| crystal | symmetry | system | method | remark | result | experiment |
|---|---|---|---|---|---|---|
| Zr2Pd2InBi | I-42d | - | r2SCAN meta-GGA | - | Zr RMS displacement per axis at 0 K 0.036 Å; Pd RMS displacement per axis at 0 K 0.035 Å; In RMS displacement per axis at 0 K 0.036 Å; Bi RMS displacement per axis at 0 K 0.030 Å | - |
| orthorhombic DySI | Pmmn | electron transport | r²SCAN+SOC | - | thermopower at 600 K for a doping level of 1e+18 cm⁻³ -751 uV/K; thermopower at 600 K for a doping level of 1e+19 cm⁻³ -553 uV/K; thermopower at 600 K for a doping level of 1e+20 cm⁻³ -358 uV/K; thermopower at 600 K for a doping level of 1e+21 cm⁻³ -175 uV/K | - |
| RbCr(SO4)2 | P-3 | - | r²SCAN+U | without LO-TO splitting | highest optical phonon frequency at Γ 1277 cm-1 | - |
| BiInS | C2/m | holes | r²SCAN+SOC | The undoped crystal's own electrons and holes change the coefficient by 10 μV/K or more up to 10¹⁹ per cm³ at 600 K and up to 10¹⁹ at 900 K, and the second set's often at heavier doping and lower temperature too. Those values hang on the gap, and on giving electrons and holes the same relaxation time. r2SCAN usually makes a gap too narrow. HSE06 gives these bands a gap of 0.41 eV | thermopower at 900 K for a doping level of 1e+18 cm⁻³ 4 uV/K; thermopower at 900 K for a doping level of 1e+19 cm⁻³ 159 uV/K; thermopower at 900 K for a doping level of 1e+20 cm⁻³ 214 uV/K; thermopower at 900 K for a doping level of 1e+21 cm⁻³ 51 uV/K | - |
| monoclinic VYF7 | P21/c | - | r²SCAN+U | - | max. phonon frequency 737 cm-1; frequency of the uppermost LO branch as q → 0 737 cm-1; centroid of the phonon DOS 295 cm-1; Debye temperature from the mean lattice vibrational frequency 566 K; largest phonon band gap 57 cm-1; zero-point energy (ZPE) 54.9 meV/atom | - |
| orthorhombic Ba3GeS5 | Pnma | - | r²SCAN+rVV10 | - | formation energy relative to the convex hull 0.0 meV/atom; cohesive energy 4.81 eV per atom; density 4.34 g/cc | density 4.329 g/cm³ (orthorhombic, single crystal, calculated from lattice parameters, X-ray) |
| MgBeSi2As4 | I-4 | at 600 K | r2SCAN meta-GGA | - | median MFP of heat-carrying phonons 85 nm; median phonon group velocity (heat-carrying modes) 2.8 km s⁻¹; median phonon scattering time for heat-carrying modes 26 ps | - |
| monoclinic TaInO3 | C2/m | - | r2SCAN meta-GGA | - | V/N 17.0 Å³ per atom | - |
| monoclinic TlBS3 | P21/c | - | r2SCAN meta-GGA | - | electronic dielectric constant 5.85; ionic dielectric constant 13.8; index of refraction (n) 2.42; birefringence Δn 0.170; reflectivity below the band gap 0.172; electronic part of the polarisability (α_el) 16.3 Å³ per formula unit | - |
| orthorhombic BaSbF5 | Pbcm | temperature: 300 K | r2SCAN meta-GGA | - | lattice thermal conductivity κ_L of an individual 100 nm crystallite along the a axis 0.69 W m-1 K-1; single-grain lattice thermal conductivity κ_l (b axis, 100 nm grain) 0.68 W m-1 K-1; c-axis κ_ph within one 100 nm crystallite 0.97 W m-1 K-1 | - |
| monoclinic ZrPbSr2O6 | P21/c | - | r2SCAN meta-GGA | - | Sr RMS displacement per axis at 298 K 0.087 Å; Pb RMS displacement per axis at 298 K 0.058 Å; Zr RMS displacement per axis at 298 K 0.060 Å; O RMS displacement per axis at 298 K 0.092 Å | - |
| orthorhombic CrSe3O8H | Pnma | - | r²SCAN+U | without LO-TO splitting | highest optical phonon frequency at Γ 3652 cm-1 | - |
| monoclinic Mo2CuSbO8 | C2/c | - | r2SCAN meta-GGA | - | Fröhlich α (electrons) 1.97; polaron binding energy for electrons 105 meV; average LO phonon energy 53 meV | - |
| La2ZnS4 | Pnma | at 600 K | r²SCAN+rVV10 | - | κ_lat (a axis) 0.86 W m-1 K-1; lattice contribution to the b-axis thermal conductivity 1.4 W m-1 K-1; κ_L along c 1.1 W m-1 K-1 | - |
| tetragonal ZnCl2 (zinc chloride) | P42/nmc | - | r²SCAN+rVV10 | without LO-TO splitting | highest optical phonon frequency at Γ 317 cm-1 | - |
| tetragonal Mn4OF6 | P42/nmc | - | r²SCAN+U | - | Mn RMS displacement per axis at 0 K 0.045 Å; O RMS displacement per axis at 0 K 0.055 Å; F RMS displacement per axis at 0 K 0.065 Å | - |